compound & space group & system & functional & remark & result \\
\hline
ScIr$_2$Cd & Fm$\bar{3}$m & at the lattice parameters of ScIr$_2$In & optB88-vdW & - & electronic density of states near the Fermi level (within about 0.2 eV) 0.506 states/eV per atom; ⟨v$_F$⟩ 6.407 10⁵ m/s \\
Ti$_6$ZnSn & P4/mmm & -3% uniaxial strain parallel to [001] & DFT (PBEsol) & - & cell volume per atom 16.3 A^3/atom \\
CuPt$_2$IrAl$_4$ & Cmmm & - & DFT (PBEsol) & - & heat of formation -0.76 eV/atom \\
NaCu3S2 & R-3m & - & optB88-vdW & - & cell volume per atom 16.9 A^3/atom \\
BaTi$_2$O$_5$ (barium dititanate) & Pnma & +1.6% uniaxial strain parallel to [010] & DFT (r2SCAN) & - & calculated minimum direct energy gap 3.410 eV \\
Pb$_5$Zn$_2$Se$_2$Te$_5$ & R3m & - & MACE-MPA-0 (machine-learned potential) & without LO-TO splitting & highest optical phonon frequency at Γ 157 1/cm \\
CaGa2Se2Te2 & Cccm & - & DFT (r2SCAN) & - & electron effective mass 0.34 mₑ \\
Zr2Ag2Tl3Sn & Fmmm & - & DFT (PBEsol) & - & cell volume per atom 21.0 A^3/atom \\
ordered In$_{0.8}$Al$_{0.2}$P$_{0.8}$As$_{0.2}$ & R3m & - & MACE-MPA-0 (machine-learned potential) & - & cell volume per atom 25.9 A^3/atom \\
BaZrO$_3$ (barium zirconate) & I4/mcm & - & HSE06+BSE & - & refractive index at 589 nm including excitonic effects 2.237 \\
VFeNi$_4$ & Cmmm & - & DFT-LDA & - & net magnetic moment μ 0.00 μB per atom \\
ordered Hg$_{0.5}$Zn$_{0.5}$O & I4$_1$/amd & - & DFT-LDA & - & electronic density of states near the Fermi level (within about 0.2 eV) 0.125 states/eV per atom \\
CdFe$_2$O$_4$ (cadmium ferrite) & Imma & - & DFT (PBEsol) & - & θ$_D$ from elastic constants 441.2 K \\
HfFe$_2$Ge & Fm$\bar{3}$m & - & SevenNet-0 (machine-learned potential) & without LO-TO splitting & highest optical phonon frequency at Γ 162 1/cm \\
MgBeSnPbP$_4$ & Ama2 & - & SG4 & - & cell volume per atom 22.4 A^3/atom \\
SnSSe & C2/m & - & BEEF-vdW & doubtful: it includes the strain energy of another functional's geometry & heat of formation -0.36 eV/atom \\